Calculated properties

With PBEsol, we obtain for Ti6NbAl5 (space group Cmmm) (+1.6% biaxial strain in the (010) plane) a DOS near EF (about ±0.4 eV) of 0.898 states/eV per atom, an E_strained − E_unstrained of 6.159 meV/atom and an avg. in-plane stress (+ = tension) of 3.670 GPa.
With MS-PBEl, we obtain for Pt7Ni2 (space group P-31m) (AFM, alternating (11-20) planes) a DOS near EF (about ±0.4 eV) of 0.886 states/eV per atom and a maximum site-projected spin moment of 1.203 Bohr magnetons.
With HSE06, we obtain for Hf2CoNiSi2Ge2 (space group Pm) (Pm-type order, 75% pairs of dissimilar atoms) a DOS near EF (about ±0.4 eV) of 0.303 states/eV per atom.
With PBEsol, we obtain for TiRu6Si5 (space group Cmmm) (under uniaxial strain of +1% in the [010] direction, other dimensions fixed) a DOS near EF (about ±0.4 eV) of 0.205 states/eV per atom, an E_strained − E_unstrained of 1.653 meV/atom and a stress along the uniaxial loading direction (positive for tension) of 4.144 GPa.
Calculations on CoPd3Au2Sn8 (space group Pm) with GAM yield a DOS near EF (about ±0.4 eV) of 0.428 states/eV per atom.
With r²SCAN, we obtain for Gd6As2P3Te (space group C2/m) a DOS near EF (about ±0.4 eV) of 0.208 states/eV per atom, a spin polarization near the Fermi level of 15.00 %, a Hill shear modulus of 54.56 GPa, a Young's modulus (Voigt–Reuss–Hill average) of 133.3 GPa, a maximum site-projected spin moment of 7.059 Bohr magnetons and a Hill-averaged Poisson ratio of 0.222.
Calculations on Ru5Ni2Ge4 (space group P3m1) with vdW-DF3-opt2 yield a DOS near EF (about ±0.4 eV) of 0.786 states/eV per atom.
Calculations on triclinic CuWO4 (ε_[001] = +1%, uniaxial) with PBEsol yield a DOS near EF (about ±0.4 eV) of 0.373 states/eV per atom, an E_strained − E_unstrained of 0.142 meV/atom and a stress along the uniaxial loading direction (positive for tension) of 0.755 GPa.
With PBEsol, we obtain for PdGe4 (space group P3_121) (remark: doubtful: the average over energy may be far from the value at the Fermi level itself, and can even change the other way) a DOS near EF (about ±0.4 eV) of 0.338 states/eV per atom.
With rev-vdW-DF2, we obtain for Ta2Sn3Te10 (space group P-3m1) (+1% biaxial strain in the (0001) plane) a DOS near EF (about ±0.4 eV) of 0.648 states/eV per atom, an E_strained − E_unstrained of 1.501 meV/atom and an avg. in-plane stress (+ = tension) of 0.617 GPa.
With HSE06, we obtain for TaCoSe5 (space group Cmcm) (+2.25% uniaxial strain along [100], other dimensions held) a DOS near EF (about ±0.4 eV) of 0.347 states/eV per atom.
Calculations on V3WTi2C6 (space group P-3m1) (on the lattice of Ta3WTi2C6) with PBEsol yield a DOS near EF (about ±0.4 eV) of 0.511 states/eV per atom.